perovskite SrTiO<sub>3</sub> with 1 Sr replaced by Ba in a supercell of 8 formula units, at zero stress by r2SCAN+rVV10 (remark: not checked against measurements) → formation energy relative to 0.875 perovskite SrTiO<sub>3</sub> + 0.125 perovskite BaTiO<sub>3</sub> 11.6 meV per formula unit